Calculated properties

[r²SCAN] Sc4SbSe2S (space group P2/m): λ at the reflectance dip = 510 nm, R_min at the reflectivity dip = 27 %
[r2SCAN+rVV10] Sr9Bi3N2 (space group P-3m1): λ at the reflectance dip = 700 nm, R_min at the reflectivity dip = 13 %
[r²SCAN] Pt5In3 (space group Cmmm): λ at the reflectance dip = 700 nm, R_min at the reflectivity dip = 56 %
[r²SCAN] Ti5Al2C3 MAX phase: λ at the reflectance dip = 510 nm, R_min at the reflectivity dip = 45 %
[r2SCAN+U] CsNi2F6 (space group Fd-3m): λ at the reflectance dip = 700 nm, R_min at the reflectivity dip = 0.0 %
[r²SCAN] Ba4Si23 (space group Pm-3n): λ at the reflectance dip = 630 nm, R_min at the reflectivity dip = 27 %
[r2SCAN+rVV10] CaY3Te4 (space group Cmmm): λ at the reflectance dip = 530 nm, R_min at the reflectivity dip = 8 %
[r²SCAN] LaNb2Ga4 (space group I4/mmm): λ at the reflectance dip = 740 nm, R_min at the reflectivity dip = 47 %
[r²SCAN] NbVCrFe (space group F-43m): λ at the reflectance dip = 450 nm, R_min at the reflectivity dip = 52 %
[r²SCAN] SrRuAsF (space group P4/nmm): λ at the reflectance dip = 430 nm, R_min at the reflectivity dip = 28 %
[r²SCAN] Sc2NiPt3Ga2 (space group P3m1): λ at the reflectance dip = 470 nm, R_min at the reflectivity dip = 41 %
[r²SCAN] Sr2Ag7Al12 (space group P-6): λ at the reflectance dip = 700 nm, R_min at the reflectivity dip = 63 %
[r²SCAN] LaMg2Ga6 (space group P6/mmm): λ at the reflectance dip = 600 nm, R_min at the reflectivity dip = 55 %
[r²SCAN] MgCu5Al2 (space group P4/mmm): λ at the reflectance dip = 620 nm, R_min at the reflectivity dip = 37 %
[r²SCAN] CaRh2GaSn (space group P4/nmm): λ at the reflectance dip = 650 nm, R_min at the reflectivity dip = 54 %
[r²SCAN] NbRh3Al2 (space group P4/mmm): λ at the reflectance dip = 650 nm, R_min at the reflectivity dip = 53 %